DFT results

formula & symmetry & functional & electronic density of states near the Fermi level (within about 0.4 eV) [states/eV per atom] & energy of mixing ΔE_mix (reference states: ZrTi6Sn4 and ZrTi6Si4, both in space group R-3m) [meV atom⁻¹] \\
\hline
ZrTi6Sn2Si2 & R3m, no. 160 & DFT (r2SCAN) & 0.936 & 48.94 \\